First-principles data

According to r2SCAN, CoFe₃ [P4/mmm] has an absorption of a small sphere in water (400 to 700 nm) of 14 μm²/μm³ and an absorption of a small sphere in water (700 to 1350 nm) of 5.8 μm²/μm³.
At the r2SCAN level, CuCrTi₂ [P4/mmm] shows a quadrupole coupling size (Cr) of 10.5 MHz, a highest NQR line (Cr) of 5.27 MHz, a field gradient Vzz (Cu) of -2.23 ×10²¹ V/m², a field gradient's asymmetry (Cu) of 0.00, a quadrupole coupling size (Cu) of 11.8 MHz and a highest NQR line (Cu) of 5.92 MHz.
At the r2SCAN level, ZnLaSr [I4mm] shows an electrons per atom (filled shells, La 5d) of 2.7, a band centre from the Fermi level (filled shells, La 5d) of -1.08 eV, an electrons per atom (filled shells, La 4f) of 0.1, a band centre from the Fermi level (filled shells, La 4f) of -0.85 eV, an electrons per atom (filled shells, Zn 3d) of 10 and a band centre from the Fermi level (filled shells, Zn 3d) of -7.16 eV.
According to r2SCAN, ZnPd₃Ca₄ [I4/mcm] has an interband ε2 (0.5 eV) of 82, an interband ε2 (0.75 eV) of 58, an interband ε2 (1 eV) of 36, an interband ε2 (1.25 eV) of 24, an interband ε2 (1.5 eV) of 20 and an interband ε2 (2 eV) of 10.
At the r2SCAN+rVV10 level, La₃SeI₇ [P3m1] shows an energy of formation of -1.77 eV per atom.
At the r2SCAN level, SnRhV₆ [Pm3̄] shows a net moment of 0.00 μB per atom.
At the r2SCAN+rVV10 level, RhTlRbCl₆ [P312] shows a nearest neighbours (Rh–Cl) of 2.34 Å, a nearest neighbours (Tl–Cl) of 2.87 Å and a nearest neighbours (Rb–Cl) of 3.22 Å.
According to r2SCAN, Ni₈V₂Ge [C2/m] has a net moment of 0.00 μB per atom.
At the r2SCAN level, AuYLaSi₃ [Fmmm] shows an elastic constant (C11) of 226 GPa, an elastic constant (C12) of 52.5 GPa, an elastic constant (C13) of 75.9 GPa, an elastic constant (C22) of 142 GPa, an elastic constant (C23) of 53.6 GPa and an elastic constant (C33) of 223 GPa.
According to r2SCAN, YPd7Cu5 [Imm2] has a width of hyperbolic range of 0.00 eV and a mean interband ε2 from 800 to 2500 nm of 37.
According to r2SCAN+rVV10 shifted to the HSE06 gap, C₁₂H₂₄N₆O₆S₄ [P1̄] has an onset of direct absorption at 1 per μm of 4.40 eV, a theoretical onset above band gap of 0.00 eV, an onset of direct absorption at 10 per μm of 4.41 eV, a direct absorption at 589 nm of 0.00 per μm and an efficiency of an ideal solar cell 0.5 μm thick by direct absorption of 0.0 %.
According to r2SCAN, Zn₅Au₂Pd [I4/mmm] has a bulk modulus of 131 GPa.
At the r2SCAN level, Al₄HfC₄ [P3̄m1] shows a mean Bader basin volume (Hf) of 11.2 Å³, a mean Bader basin volume (Al) of 4.3 Å³ and a mean Bader basin volume (C) of 19.1 Å³.
According to r2SCAN, AuFeLa₃ [C2/m] has an electrons per atom (filled shells, La 5d) of 2.3, a band centre from the Fermi level (filled shells, La 5d) of -1.49 eV, an electrons per atom (filled shells, La 4f) of 0.1, a band centre from the Fermi level (filled shells, La 4f) of -1.33 eV, an electrons per atom (filled shells, Fe 3d) of 6.7 and a band centre from the Fermi level (filled shells, Fe 3d) of -2.40 eV.
According to r2SCAN, Sc₃CBr₃ [P2₁/m] has a volume of 21.2 Å³ per atom.
At the r2SCAN level, AlIn₂Zr [I4̄m2] shows an absorption of a small sphere in water (400 to 700 nm) of 7.5 μm²/μm³ and an absorption of a small sphere in water (700 to 1350 nm) of 4.5 μm²/μm³.